Crystal, System, Method, Remark, Result
"amorphous SiO₂ surface with OSiMe3 and OH coverages of 2.1 and 2.1 nm⁻², respectively", "etch step (*O)3Si(OSi(CH3)3) + H2O(g) → (*O)2Si(OH)(OSi(CH3)3) + *OH (H2O breaking the Si-O back bond), Si site, reactant r(Si-O) = 1.59, 1.61, 1.65, 1.65 Å, rupture of the 1.65 Å bond, A_cell = 1.45 nm²", HSE06-D3(BJ)//r2SCAN+rVV10, one patch of a glass that a learned potential made; one site of one small amorphous model, "computed initial thin-slab band gap including surface states 6.50 eV; highest occupied level of the slab relative to the vacuum level before reaction -7.68 eV; pre-reaction lowest unoccupied energy level of the slab with respect to vacuum -1.18 eV; computed gap between the highest occupied and lowest unoccupied levels of the thin slab at the TS, including surface states 6.41 eV; computed thin-slab band gap including surface states with the products adsorbed 6.45 eV"
(100) silicon with a 2×1 dimer reconstruction and every dimer atom singly Cl-terminated, "etch step (*Si)2(*SiCl)SiCl + ClF3(g) → (*Si)2SiClF + *SiCl(ClF2) (ClF3 breaking the Si-Si dimer bond), periodic slab with a lateral area of 1.18 nm²", HSE06-D3(BJ)//r2SCAN+rVV10, "its k-points omit Γ, so the gap may be too wide", "computed initial thin-slab band gap including surface states 1.95 eV; highest occupied level of the slab relative to the vacuum level before reaction -6.55 eV; pre-reaction lowest unoccupied energy level of the slab with respect to vacuum -4.60 eV; computed post-step slab gap (thin slab, incl. surface states, free of gaseous products) 1.97 eV; highest occupied energy level of the slab relative to vacuum after the reaction step and removal of any gaseous product -7.38 eV; E_LUMO of the reacted slab (E_vac = 0, any gas product removed) -5.41 eV"
"Ge(111), with one H on each top Ge atom", "etch step (*Ge)Ge(OH)3 + H2O(g) → *GeH + Ge(OH)4(g) (H2O breaking the last Ge-Ge back bond), 1.25 nm² cell", r2SCAN+rVV10, "its k-points omit Γ, so the gap may be too wide", "computed initial thin-slab band gap including surface states 1.49 eV; computed gap between the highest occupied and lowest unoccupied levels of the thin slab at the TS, including surface states 1.45 eV; computed post-step slab gap (thin slab, incl. surface states, free of gaseous products) 1.49 eV"
bare α-Al2O3(0001), "etch step CF3I(g) → CF3 (on 1 O) + I (on 1 Al), with the surface's O-Al and O-Al formed (CF3I breaking its C-I bond), 1.37 nm² cell", HSE06-D3(BJ)//r2SCAN+rVV10, -, computed initial thin-slab band gap including surface states 6.16 eV; highest occupied level of the slab relative to the vacuum level before reaction -7.44 eV; pre-reaction lowest unoccupied energy level of the slab with respect to vacuum -1.28 eV; computed thin-slab band gap including surface states with the products adsorbed 4.09 eV
a-Si₃N₄ with coverages of 4.3 nm⁻² for F and 4.3 nm⁻² for NH, "etch step (*N)3SiF + H(g) → (*N)2SiF• + *NH (H• breaking the Si-N back bond, from the N side), site Si initially bonded to F (1.58 Å), N (1.73 Å), N (1.77 Å) and N (1.80 Å), breaking the 1.73 Å bond, 1.16 nm² cell", HSE06-D3(BJ)//r2SCAN+rVV10, "its edge-sharing tetrahedra may be unusually reactive; one patch of a glass that a learned potential made; one site of one small amorphous model; other bonds change too; the surface is metastable, as it has a lower form", computed thin-slab band gap including surface states with the products adsorbed 1.93 eV